Calculated properties

gaseous AsFCl, name: chlorofluoroarsenic by ωB97M-V//ωB97X-D3(BJ) → As 4p share of the orbital emptied by vertical ionization 77 %, Cl 3p share of the orbital emptied by vertical ionization 13 %, F 2p share of the orbital emptied by vertical ionization 7 %, root-mean-square radius of the orbital emptied by vertical ionization 1.6 Å
gaseous AsH2(iPr), name: isopropylarsine by ωB97M-V//ωB97X-D3(BJ) → As 4p share of the orbital emptied by vertical ionization 64 %, C 2p share of the orbital emptied by vertical ionization 16 %, As 4s share of the orbital emptied by vertical ionization 10 %, H 1s share of the orbital emptied by vertical ionization 8 %, root-mean-square radius of the orbital emptied by vertical ionization 1.8 Å
gaseous As(OEt), name: ethoxoarsenic by ωB97M-V//ωB97X-D3(BJ) → As 4p share of the orbital emptied by vertical ionization 79 %, O 2p share of the orbital emptied by vertical ionization 18 %, root-mean-square radius of the orbital emptied by vertical ionization 1.6 Å
gaseous As(NH2), name: amidoarsenic by ωB97M-V//ωB97X-D3(BJ) (remark: a ground state's spin is unsure) → As 4p share of the orbital emptied by vertical ionization 76 %, N 2p share of the orbital emptied by vertical ionization 22 %, root-mean-square radius of the orbital emptied by vertical ionization 1.6 Å
gaseous AsH2(OSiMe3), name: (trimethylsiloxy)arsine by ωB97M-V//ωB97X-D3(BJ) → As 4p share of the orbital emptied by vertical ionization 42 %, O 2p share of the orbital emptied by vertical ionization 22 %, H 1s share of the orbital emptied by vertical ionization 14 %, As 4s share of the orbital emptied by vertical ionization 11 %, C 2p share of the orbital emptied by vertical ionization 7 %, root-mean-square radius of the orbital emptied by vertical ionization 1.9 Å
gaseous AsEt, name: ethylarsenic by ωB97M-V//ωB97X-D3(BJ) → As 4p share of the orbital emptied by vertical ionization 94 %, H 1s share of the orbital emptied by vertical ionization 4 %, root-mean-square radius of the orbital emptied by vertical ionization 1.6 Å
gaseous AsHPh, name: hydrido(phenyl)arsenic by ωB97M-V//ωB97X-D3(BJ) → As 4p share of the orbital emptied by vertical ionization 76 %, C 2p share of the orbital emptied by vertical ionization 24 %, root-mean-square radius of the orbital emptied by vertical ionization 2.1 Å